1. cubic Cu₃Ti₂Ta₂O₁₂ (Pn3̄): r2SCAN+U crystal density 6.77 g/cm³, energy relative to the most stable decomposition products 6 meV per atom